Calculated properties

r2SCAN with HSE06 band edges run on cubic Zn₃MgSe₄ in P4̄3m, point defect Sb_Mg, an ordered alloy finished: zero-phonon line (ZPL) for hole capture at q = 0 = 2.07 eV, dFC (hole capture, initial charge state 0) = 0.78 eV, average vibrational quantum for hole capture by a center of charge 0 = 13 meV, HR factor S, lower limit (h⁺ capture, charge state 0) = 62.4, classical barrier ΔEb for non-radiative hole capture in the 0 charge state = 0.53 eV, emission FWHM at 300 K for hole capture in charge state 0 = 0.48 eV
harmonic transition-state theory on rev-vdW-DF2 run on Rh–CH₃C(O)CHC(CH₂)O bond cleavage in Rh(CH₃C(O)CHC(CH₂)O)(acac)2*, giving Rh(acac)2* and CH₃C(O)CHC(CH₂)O*, on rhodium(100), acac: acetylacetonate (remark: this method missed its lab check on barriers; close to its periodic image, so may depend on the cell's size; the barrier may be too low, as DFT didn't follow the whole path) finished: log10(k1/s⁻¹), forward step, T = 200 °C = 2.9, log10(k1/s⁻¹), forward step, T = 300 °C = 4.7, log10(k1/s⁻¹), forward step, T = 400 °C = 5.9, lg(k_rev/s⁻¹) at 300 °C, site-normalised, unit coverages = 2.5
r2SCAN on r2SCAN+rVV10 geometries run on a free-standing (100) film of 6 cation layers cut from polar orthorhombic (Pca21) ZrO2, polar axis c, 1×2 cell, bare, doped with 1 Ta for Zr and 1 N for O per 51 Å² cell, dopants in the second cation layer (remark: the same calculation in r2SCAN+rVV10 missed its lab check; the doped film is only metastable; the doped film is only metastable with the dopants in the middle) finished: Ta segregation energy relative to the central layer of the film, negative for favorable segregation = -0.144 eV per Ta
r2SCAN+rVV10 run on Y,H-codoped polar orthorhombic HfO₂ (Pca2₁) with Y on 6.25% of cation sites and H on 3.12% of anion sites, stress-free, one quasi-random Hf30Y2O62H2 cell, uniform polarization reversal through the tetragonal structure finished: cell volume per cation at the saddle point = 33.37 Å3, calculated energy band gap (at the transition state) = 5.0 eV
PBEsol run on perovskite BaTiO3 with 1 Ga for Ti and 1 Ta for Ti in 8 formula units, lowest arrangement found, stress-free, space group Cm (remark: not checked against measurements) finished: lowest optical phonon frequency at q = 0 (40-atom cell, no non-analytic correction) = 97 cm-1, frequency of the hardest optical Γ mode in the 40-atom cell with no LO-TO correction = 805 cm-1
HSE06 run on zinc telluride (ZnTe), point defect V_Te, net spin 0 μB at charge +2 and 1 μB at charge +1 (remark: one charge is never the lowest (negative U); one vibration describes it poorly; such barriers missed their lab check, and real ones can be far lower) finished: ΔEb for e⁻ capture (Marcus), initial charge state +2 = 0.00 eV, classical hole capture barrier at charge +1 from the configuration coordinate diagram = 0.10 eV, activation barrier for capture of a hole at charge +1, Marcus model = 0.19 eV
RPBE run on C diffusion along the coherent interface of Ir(111) with Ru(0001), matched at 1:1 surface cells, rotated by 0°, Ru strained by 0.5% and 0.5% (remark: the same calculation in r2SCAN missed its lab check; an idealized interface) finished: substitutional C energy relative to the most stable C site there = 1.89 eV, excess energy of C on an interstitial site over the most favorable C configuration there = 0.00 eV
r2SCAN+rVV10 run on anatase TiO₂ co-doped with 1 Zn on Ti and 2 F on O sites per 16 formula units, lowest arrangement found, stress-free, space group P-4m2 (remark: not checked against measurements) finished: average Ti bond length = 1.941 Å, effective coordination number (ECN) of titanium = 5.9, average Zn bond length = 2.039 Å, effective coordination number (ECN) of zinc = 5.5